Crystal & Space group & Theory & Hole effective mass (harmonic mean over directions) [m0] \\
\hline
NbTaAs$_2$O$_{10}$ & Amm2 & N12 & 2.201 \\